DFT results

Within r2SCAN+rVV10, the PtIn2(111) (Fm-3m)/Si(111) (Fd-3m) interface is found to have a shortest interatomic distance across the interface of 2.43 Å and an interface dipole Δ of -0.760 eV.
Within r2SCAN+rVV10, the TaO2(110) (P42/mnm)/PdSe(100) (P42/mbc) interface is found to have a shortest interatomic distance across the interface of 2.17 Å and an interface dipole Δ of -1.95 eV.
the HfIr3(110) (Pm-3m)/Pb2ZrTiO6(110) (I4mm) [perovskite (100)] interface was studied in r2SCAN+rVV10, where its shortest interatomic distance across the interface equals 2.06 Å and its interface dipole Δ equals 0.887 eV.
Within r2SCAN+rVV10, P4/nmm WO3(001) on P-4m2 Si3Ge(110) [diamond structure (100)] is found to have a shortest interatomic distance across the interface of 1.67 Å and an interface dipole Δ of 0.731 eV.